DFT results

Formula	Symmetry	System	Theory	Remark	Substitutional energy [eV]
rhombohedral FeF3	R-3c	Cl substituting for F, 1 in 24	DFT-PBEsol	not the ground state	2.34
ScAl₅N₆	R3	point defect S_N (site 4 of 4), substituted fraction x = 1/12	SevenNet-0 (machine-learned potential)	-	0.90
Al2TaNbO8	Cm	Cd substituting for Al (site 1 of 2), 1 in 6	DFT-PBE	doubtful: it includes the strain energy of another functional's geometry	7.48
bcc Fe	-	point defect Mo_Fe, substituted fraction x = 1/32	MACE-MPA-0 (machine-learned potential)	-	0.16
ordered Mg₀.₇₅Zn₀.₂₅O	Pmm2	point defect N_O (site 4 of 4), substituted fraction x = 1/16	SCAN	doubtful: it includes the strain energy of another functional's geometry	5.48
TaMoSe₄	-	point defect As_Se (next to 1 Mo and 2 Ta) in a sheet, substituted fraction x = 1/24	DFT-PBE	-	1.67
InAlO₃	R32	point defect Si_In, substituted fraction x = 1/8	PBE+D3(BJ)	doubtful: it includes the strain energy of another functional's geometry	-1.33
Cd₃SSeTe	P1	point defect As_Te (site 1 of 2), substituted fraction x = 1/4	PBEsol+D3	doubtful: it includes the strain energy of another functional's geometry	0.95
Ga2InAsSb2	P3m1	Te substituting for Sb (next to 1 Ga and 3 In), 1 in 8	MACE-MPA-0 (machine-learned potential)	-	-0.42
Mg₂SnPCl₃	P4/mmm	point defect Si_P, substituted fraction x = 1/4	DFT (LDA)	-	0.91
Ge₂As₂Te₅	P-3m1	point defect Sb_Te (next to 6 Ge), substituted fraction x = 1/20	DFT-r2SCAN	doubtful: it includes the strain energy of another functional's geometry	0.72
B27-TiB	-	point defect Hf_Ti, substituted fraction x = 1/16	DFT-PBEsol	-	0.52
GaP	P3m1	point defect Ge_Ga, substituted fraction x = 1/18	DFT (LDA)	doubtful: it includes the strain energy of another functional's geometry	1.37
Mg2Zn3O5	R3m	F substituting for O (site 4 of 5), 1 in 15	SevenNet-0 (machine-learned potential)	-	0.12
ordered Sc₀.₈In₀.₂N	C2/m	point defect C_N (next to 1 In and 5 Sc), substituted fraction x = 1/15	DFT (LDA)	doubtful: it includes the strain energy of another functional's geometry	4.51
WGeSi	I4mm	point defect Al_Ge, substituted fraction x = 1/9	AM05	doubtful: it includes the strain energy of another functional's geometry	-0.47